the reaction RhCp(CO)2* → Rh(cyclo[CCHCHCHCH])(CO)2* + H* on Rh(111) precovered with 3.8 NH per nm², 1.57 nm² cell by rev-vdW-DF2 -> length of the breaking C-H bond in the transition state 1.58 Å, modulus of the imaginary harmonic frequency of the transition structure on a rigid slab 699 1/cm, q_ads(TS), net Bader charge -0.42 e, change in forward activation energy on including zero-point energy -0.18 eV